## rhombohedral perovskite LaAlO3
DFT-LDA results
remark: without LO-TO splitting
top zone-centre optical mode: 778 1/cm

## LiCuSb in P63mc
GGA-PBEsol results
remark: without LO-TO splitting
top zone-centre optical mode: 286 1/cm

## In4Te2SeS in P3m1, +1.5% biaxial strain in the (0001) plane
r²SCAN results
CBM effective mass: 0.08 mₑ

## Ruddlesden-Popper Ba2SnO4, -1.5% equibiaxial strain in (110)
GGA-PBEsol results
frequency of the lowest Γ-point optical mode (negative values denote imaginary frequencies): 84.74 1/cm
average ε∞: 4.370
isotropically averaged refractive index n(λ → ∞): 2.091

## hexagonal TaNbC2 in P-6, -2% equibiaxial strain in (10-10)
GGA-PBE results
DOS within ~0.4 eV of EF: 0.584 states/eV per atom

## rhombohedral CoPt3Si8 in R-3m
PET-OMat-S (machine-learned potential) results
bulk modulus B0: 145 GPa

## orthorhombic Ta2NbGe6 in C222
MACE-MPA-0 (machine-learned potential) results
volume per atom: 16.2 A^3/atom

## hexagonal LiCl in P63mc, strained +3% in shear between [0001] and [11-20]
GGA-PBEsol results
nearest-neighbor distance averaged over all atoms: 2.352 Å
minimum first-shell distance around Cl: 2.352 Å
maximum distance from Cl to its first-shell neighbors: 2.361 Å